{"compound": "tetragonal SrGa2Al6", "space_group": "P4/mmm, #123", "system": "substitutional germanium on the aluminum site (site 2 of 3), 1 of 24 replaced", "method": "PBEsol", "remark": "doubtful", "ΔE_sub [eV]": 0.31}